According to PBE, tetragonal Hf2LaNaO6 in No. 121 has an effective mass of electrons of 1.53 m₀. At the rVV10 level, monoclinic PtSe4Sn in No. 10 (remark: doubtful) shows a DOS near E_F (about ±0.2 eV) of 0.079 states/eV per atom. At the PBEsol level, the (10-10) surface of GaAl in R-3m (5.0 Å film) shows an average nearest-neighbor distance of 2.623 Å, a distance between the top and bottom atomic planes of the slab of 2.817 Å and a min. internuclear distance of 2.565 Å. At the rVV10 level, a slab model of the (001) surface of LuO3Sc (about 12 Å thick (on the ordered crystal's own axes)) shows an electron affinity (EA) of 2.53 eV. Measurements on Mg0.5Zn0.5O (alloy) find a band gap of 4.5 eV (film). According to LDA, Mn substituting for Mg (site 1 of 2) in MgZnO2 in Cm (1 in 9) (remark: doubtful) has a calculated largest eigenvalue gap in the neighborhood of the Fermi level of 0.773 eV. According to PBE, ScYAlN3 in Cc has a calculated energy gap of 2.32 eV. At the PBE+D3(BJ) level, the (11-20) surface of Ba2OS in R-3m (8.3 Å film) shows a calculated minimum vertical band gap of 2.620 eV. At the r2SCAN+rVV10 level, cubic CoHfSi(1 1 0) surface in No. 216 (4.1 Å film) (remark: doubtful: it includes the strain energy of another functional's geometry) shows a specific surface energy of 2.17 J/m^2. According to LDA, Sb substituting for Si (next to 4 C) in Si2CGe in R3m (1 in 16) has a DOS near E_F (about ±0.4 eV) of 0.168 states/eV per atom. At the PBEsol level, a Zr substitutional on Nb (Zr_Nb) in L12 Co3Nb in No. 221 (1 in 8) shows a DOS near E_F (about ±0.4 eV) of 1.102 states/eV per atom. According to PBEsol, orthorhombic Bi2O6Zn in No. 31 has a ΔH_f of -0.88 eV/atom. According to PBEsol, a Na substitutional on Ag (Na_Ag) (3-fold site) in trigonal Ag5O6Pb2 in No. 162 (1 in 10) has an energy of substitution of -2.30 eV.